Simulation summary

Rb$_{2}$Au$_{3}$ [Immm, No. 71] / PBEsol+SOC / plasma energy 3.9 eV / root mean square Fermi speed 0.88 ×10⁶ m/s / coupling weighted logarithmic mean phonon energy 6.5 meV / coupling weighted root mean square phonon energy 7.8 meV / lambda times mean square phonon energy 14 meV² / phonon energy below which half of lambda lies 6.4 meV
CaAuIn$_{2}$ [Cmcm, No. 63] / PBEsol+SOC / plasma energy 4.3 eV / root mean square Fermi speed 0.73 ×10⁶ m/s / coupling weighted logarithmic mean phonon energy 9.7 meV / coupling weighted root mean square phonon energy 13 meV / lambda times mean square phonon energy 42 meV² / phonon energy below which half of lambda lies 10 meV
Ho$_{2}$NiGe$_{6}$ [Amm2, No. 38] / r2SCAN / plasma energy (a) 4.5 eV / plasma energy (b) 5.0 eV / plasma energy (c) 2.4 eV
NbMo$_{5}$ [Cmmm, No. 65] / r2SCAN / plasma energy (a) 7.7 eV / plasma energy (b) 7.4 eV / plasma energy (c) 7.4 eV
LaRu$_{2}$B$_{2}$ [Fddd, No. 70] / r2SCAN / plasma energy 2.8 eV / root mean square Fermi speed 0.34 ×10⁶ m/s / states of both spins at Fermi level 0.38 per eV per atom / electron phonon coupling lambda 0.40 / transport electron phonon coupling 0.42 / phonon energy below which half of the transport coupling lies 18 meV
CaRh2 [Fd-3m] / r2SCAN / plasma energy 4.8 eV / root mean square Fermi speed 0.36 ×10⁶ m/s / coupling weighted logarithmic mean phonon energy 11 meV / coupling weighted root mean square phonon energy 12 meV / lambda times mean square phonon energy 260 meV² / phonon energy below which half of lambda lies 10 meV
Ca$_{4}$Pd$_{5}$P$_{5}$ [Cmcm, No. 63] / PBEsol / plasma energy 3.1 eV / root mean square Fermi speed 0.44 ×10⁶ m/s / states of both spins at Fermi level 0.33 per eV per atom / electron phonon coupling lambda 0.39 / transport electron phonon coupling 0.39 / phonon energy below which half of the transport coupling lies 17 meV
HfNi$_{2}$Si$_{2}$ [I4/mmm, No. 139] / PBEsol+SOC / plasma energy 5.4 eV / root mean square Fermi speed 0.55 ×10⁶ m/s / coupling weighted logarithmic mean phonon energy 19 meV / coupling weighted root mean square phonon energy 25 meV / lambda times mean square phonon energy 180 meV² / phonon energy below which half of lambda lies 16 meV
ThGeSe [I4/mmm, No. 139] / PBEsol+SOC / plasma energy 4.0 eV / root mean square Fermi speed 0.78 ×10⁶ m/s / states of both spins at Fermi level 0.24 per eV per atom / electron phonon coupling lambda 0.47 / transport electron phonon coupling 0.64 / phonon energy below which half of the transport coupling lies 8.7 meV
ZrTiAs [I4/mmm, No. 139] / r2SCAN / plasma energy 3.6 eV / root mean square Fermi speed 0.45 ×10⁶ m/s / coupling weighted logarithmic mean phonon energy 23 meV / coupling weighted root mean square phonon energy 27 meV / lambda times mean square phonon energy 150 meV² / phonon energy below which half of lambda lies 25 meV
Zr5ZnSb3 [P63/mcm] / PBEsol+SOC / plasma energy 2.5 eV / root mean square Fermi speed 0.31 ×10⁶ m/s / coupling weighted logarithmic mean phonon energy 17 meV / coupling weighted root mean square phonon energy 19 meV / lambda times mean square phonon energy 96 meV² / phonon energy below which half of lambda lies 18 meV
ZrTi$_{2}$N [Cmmm, No. 65] / r2SCAN / plasma energy 3.5 eV / root mean square Fermi speed 0.44 ×10⁶ m/s / coupling weighted logarithmic mean phonon energy 29 meV / coupling weighted root mean square phonon energy 38 meV / lambda times mean square phonon energy 330 meV² / phonon energy below which half of lambda lies 28 meV
SrCoB [P4/nmm, No. 129] / r2SCAN / plasma energy 1.9 eV / root mean square Fermi speed 0.39 ×10⁶ m/s / coupling weighted logarithmic mean phonon energy 25 meV / coupling weighted root mean square phonon energy 38 meV / lambda times mean square phonon energy 100 meV² / phonon energy below which half of lambda lies 24 meV
Sc$_{3}$Mg$_{4}$Al [Immm, No. 71] / r2SCAN / plasma energy 3.3 eV / root mean square Fermi speed 0.37 ×10⁶ m/s / states of both spins at Fermi level 0.68 per eV per atom / electron phonon coupling lambda 0.26 / transport electron phonon coupling 0.27 / phonon energy below which half of the transport coupling lies 18 meV
Zr$_{5}$Sn$_{3}$N [P6$_{3}$/mcm, No. 193] / r2SCAN / plasma energy 2.5 eV / root mean square Fermi speed 0.30 ×10⁶ m/s / states of both spins at Fermi level 0.51 per eV per atom / electron phonon coupling lambda 0.44 / transport electron phonon coupling 0.45 / phonon energy below which half of the transport coupling lies 14 meV
LaMg8Zn4 [I4/mmm] / r2SCAN / plasma energy 4.5 eV / root mean square Fermi speed 0.75 ×10⁶ m/s / states of both spins at Fermi level 0.28 per eV per atom / electron phonon coupling lambda 0.25 / transport electron phonon coupling 0.25 / phonon energy below which half of the transport coupling lies 13 meV
MoB$_{3}$ [R$\bar{3}$m, No. 166] / r2SCAN / plasma energy 3.0 eV / root mean square Fermi speed 0.53 ×10⁶ m/s / states of both spins at Fermi level 0.11 per eV per atom / electron phonon coupling lambda 0.24 / transport electron phonon coupling 0.24 / phonon energy below which half of the transport coupling lies 56 meV
Ti3S4 [P63/m] / r2SCAN / plasma energy (a) 1.9 eV / plasma energy (c) 1.6 eV
Ti4N5 [I4/m] / r2SCAN / plasma energy 3.6 eV / root mean square Fermi speed 0.47 ×10⁶ m/s / coupling weighted logarithmic mean phonon energy 21 meV / coupling weighted root mean square phonon energy 34 meV / lambda times mean square phonon energy 1200 meV² / phonon energy below which half of lambda lies 17 meV
PtSbSe [P2$_{1}$3, No. 198] / r2SCAN / plasma energy 3.4 eV / root mean square Fermi speed 0.44 ×10⁶ m/s / coupling weighted logarithmic mean phonon energy 13 meV / coupling weighted root mean square phonon energy 15 meV / lambda times mean square phonon energy 110 meV² / phonon energy below which half of lambda lies 14 meV
Re3As7 [Im-3m] / r2SCAN / plasma energy 1.7 eV / root mean square Fermi speed 0.16 ×10⁶ m/s / states of both spins at Fermi level 0.73 per eV per atom / electron phonon coupling lambda 1.31 / transport electron phonon coupling 1.27 / phonon energy below which half of the transport coupling lies 14 meV
Ca4PtGa3 [Pmm2] / r2SCAN / plasma energy 3.4 eV / root mean square Fermi speed 0.46 ×10⁶ m/s / states of both spins at Fermi level 0.55 per eV per atom / electron phonon coupling lambda 0.40 / transport electron phonon coupling 0.50 / phonon energy below which half of the transport coupling lies 10 meV
HfPtAl [P$\bar{6}$2m, No. 189] / PBEsol+SOC / plasma energy 2.9 eV / root mean square Fermi speed 0.32 ×10⁶ m/s / states of both spins at Fermi level 0.54 per eV per atom / electron phonon coupling lambda 0.65 / transport electron phonon coupling 0.73 / phonon energy below which half of the transport coupling lies 7.7 meV
HoRh$_{2}$B$_{2}$C [I4/mmm, No. 139] / r2SCAN / plasma energy 4.7 eV / root mean square Fermi speed 0.56 ×10⁶ m/s / states of both spins at Fermi level 0.34 per eV per atom / electron phonon coupling lambda 0.41 / transport electron phonon coupling 0.43 / phonon energy below which half of the transport coupling lies 19 meV
PrAuIn [P$\bar{6}$2m, No. 189] / r2SCAN / plasma energy 3.1 eV / root mean square Fermi speed 0.43 ×10⁶ m/s / states of both spins at Fermi level 0.49 per eV per atom / electron phonon coupling lambda 0.36 / transport electron phonon coupling 0.42 / phonon energy below which half of the transport coupling lies 8.8 meV
antiperovskite La$_{3}$PbC / PBEsol+SOC / plasma energy 2.8 eV / root mean square Fermi speed 0.40 ×10⁶ m/s / coupling weighted logarithmic mean phonon energy 13 meV / coupling weighted root mean square phonon energy 20 meV / lambda times mean square phonon energy 300 meV² / phonon energy below which half of lambda lies 10 meV
C15 TiCr$_{2}$ / r2SCAN / plasma energy 4.2 eV / root mean square Fermi speed 0.44 ×10⁶ m/s / coupling weighted logarithmic mean phonon energy 28 meV / coupling weighted root mean square phonon energy 31 meV / lambda times mean square phonon energy 220 meV² / phonon energy below which half of lambda lies 31 meV
Ba$_{2}$ZrNbO$_{6}$ [Fm$\bar{3}$m, No. 225] / r2SCAN / plasma energy 3.4 eV / root mean square Fermi speed 0.53 ×10⁶ m/s / states of both spins at Fermi level 0.23 per eV per atom / electron phonon coupling lambda 0.19 / transport electron phonon coupling 0.22 / phonon energy below which half of the transport coupling lies 43 meV
MgAlSi [Pnma] / r2SCAN / plasma energy (a) 3.3 eV / plasma energy (b) 7.0 eV / plasma energy (c) 6.2 eV
Mo2C [Pbcn] / r2SCAN / plasma energy 4.7 eV / root mean square Fermi speed 0.44 ×10⁶ m/s / coupling weighted logarithmic mean phonon energy 23 meV / coupling weighted root mean square phonon energy 33 meV / lambda times mean square phonon energy 770 meV² / phonon energy below which half of lambda lies 21 meV
SmAuSb$_{2}$ [P4/nmm, No. 129] / r2SCAN / plasma energy 4.9 eV / root mean square Fermi speed 0.79 ×10⁶ m/s / states of both spins at Fermi level 0.37 per eV per atom / electron phonon coupling lambda 0.50 / transport electron phonon coupling 0.60 / phonon energy below which half of the transport coupling lies 12 meV
Ta$_{2}$AlC MAX phase / PBEsol+SOC / plasma energy (a) 5.6 eV / plasma energy (c) 2.2 eV